Bi₃TeS₂ (#164), Se dopant on a S site (6-fold site), 1 in 12 by MACE-MPA-0+D3(BJ) (machine-learned potential) -> ΔE_sub 0.09 eV
AgGa₆ (#123), Sn dopant on a Ga site (12-fold site), 1 in 24 by PBEsol -> ΔE_sub 0.28 eV
K₂MgH₄Cr₂O₁₀ (#2), Br dopant on an O site (site 3 of 5), 1 in 20 by r2SCAN (remark: doubtful: it includes the strain energy of another functional's geometry) -> ΔE_sub 2.02 eV
Cu₂HgSiS₂Te₂ (#5), Zn dopant on a Cu site, 1 in 8 by r2SCAN+rVV10 (remark: doubtful) -> ΔE_sub 0.11 eV
Co₂Al₅ (#194), Ga dopant on a Co site (12-fold site), 1 in 8 by r2SCAN -> ΔE_sub 2.44 eV
weissbergite (thallium antimony disulfide), As dopant on a S site (site 4 of 4), 1 in 16 by PET-OMat-S (machine-learned potential) -> ΔE_sub 1.44 eV
indium gallium zinc oxide (#160), Tl dopant on a Zn site, 1 in 4 by MACE-MPA-0 (machine-learned potential) -> ΔE_sub 2.35 eV
NiCuSn₂ (#51), Zn dopant on a Ni site, 1 in 8 by PBEsol -> ΔE_sub 0.70 eV
AgAl₇ (#225), Cd dopant on an Ag site, 1 in 4 by rVV10 -> ΔE_sub 0.47 eV
Sc₅Si₃ (#193), Mg dopant on a Sc site (15-fold site), 1 in 20 by PBEsol -> ΔE_sub 1.07 eV
Y₃O₄Cl (#63), N dopant on an O site (site 1 of 3), 1 in 16 by r2SCAN -> ΔE_sub 5.69 eV
rock-salt indium mononitride, Fe dopant on an In site, 1 in 16 by r2SCAN -> ΔE_sub 0.87 eV
SnSi3 (P-4m2), Bi substituting for Sn (site 2 of 2), 1 in 6 by LDA (remark: doubtful: it includes the strain energy of another functional's geometry) -> ΔE_sub 0.97 eV
CsRbLa2O4 (P-6m2), Sr substituting for La, 1 in 8 by r2SCAN+D3(BJ) (remark: doubtful: it includes the strain energy of another functional's geometry) -> ΔE_sub 3.88 eV
tungsten(IV) telluride, Sb dopant on a Te site in a sheet, 1 in 24 by r2SCAN (remark: doubtful) -> ΔE_sub 1.31 eV
In₄Ga₄P₃As₅ (#156), Si dopant on a Ga site (site 3 of 4), 1 in 12 by WC (remark: doubtful: it includes the strain energy of another functional's geometry) -> ΔE_sub 1.15 eV
Cd₂Hg₂STe₃ (#25), As dopant on a Te site (site 1 of 3), 1 in 12 by LDA (remark: doubtful: it includes the strain energy of another functional's geometry) -> ΔE_sub 0.97 eV
YPd₆Cu₆ (#12), Cd dopant on a Pd site (site 3 of 3), 1 in 12 by HSE06 -> ΔE_sub 0.10 eV
Ca₄IrO₆ (#167), vanadium dopant on an Ir site, 1 in 4 by r2SCAN+rVV10 -> ΔE_sub -5.72 eV
NbMoS3Se (P1), I substituting for Se, 1 in 6 by rVV10 -> ΔE_sub -0.18 eV
HfZrPd₂Cu₂Al₂ (#115), Si dopant on an Al site (site 1 of 2), 1 in 8 by PET-MAD-S 1.6 (machine-learned potential) -> ΔE_sub 0.51 eV
Ag2CO3 (P21/m), Zr substituting for Ag, 1 in 12 by optB88-vdW (remark: doubtful: it includes the strain energy of another functional's geometry) -> ΔE_sub -3.34 eV
Zn4Se3Te (Pmm2), S substituting for Te, 1 in 4 by HSE06+D3(BJ) (remark: doubtful: it includes the strain energy of another functional's geometry) -> ΔE_sub -0.79 eV
Sc₃GaCN (#164), W dopant on a Sc site (next to 3 C), 1 in 18 by r2SCAN+SOC (remark: doubtful: it includes the strain energy of another functional's geometry) -> ΔE_sub -1.78 eV
beta-gallium sesquiselenide (#9), Cl dopant on a Se site (site 2 of 3), 1 in 30 by HSE06 (remark: doubtful: it includes the strain energy of another functional's geometry) -> ΔE_sub 1.45 eV
La₂MoO₆ (#142), P dopant on an O site (4-fold site), 1 in 24 by PBEsol (remark: doubtful) -> ΔE_sub 7.65 eV
Sr₃CaO₄ (#221), N dopant on an O site (next to 6 Sr), 1 in 16 by N12 (remark: doubtful: it includes the strain energy of another functional's geometry) -> ΔE_sub 5.93 eV
Sc₂TiRu₃Si₃ (#8), As dopant on a Si site (next to 3 Ru, 4 Sc and 2 Ti), 1 in 9 by r2SCAN -> ΔE_sub -0.43 eV
PdNiGa (#129), Al dopant on a Ga site, 1 in 8 by HSE06 -> ΔE_sub -0.46 eV
CaSnO3 (R-3), Hf substituting for Ca, 1 in 6 by LDA (remark: doubtful: it includes the strain energy of another functional's geometry) -> ΔE_sub 0.17 eV
MoSi2-type Au₂Al, Hg dopant on an Al site, 1 in 9 by r2SCAN+SOC (remark: doubtful: it includes the strain energy of another functional's geometry) -> ΔE_sub 1.73 eV
BaMg₂AgGe (#107), Sn dopant on a Ge site, 1 in 5 by LDA (remark: doubtful: it includes the strain energy of another functional's geometry) -> ΔE_sub 0.12 eV